Simulation summary

According to r2SCAN meta-GGA, La2Rh4Sb3Te (P-4m2) has a magnetic moment of 0.00 μB per atom.